{"formula": "clean Cu(111)", "case": "surface Cu atom (bonded to 9 Cu, and to Si of the adsorbate; level with the adsorbate-free surface's top heavy atom; one of 2 alike) beside intact adsorbed SiH3, areal coverage of 1.14 per square nanometer", "xc": "PBEsol ΔSCF on r2SCAN+rVV10 geometries", "remark": "its lab check passed, but had no case like this", "BE(Cu 2p3/2) relative to the Fermi edge with single-line experimental calibration [eV]": 932.84, "Cu 2p3/2 CLS relative to the substrate component [eV]": 0.03}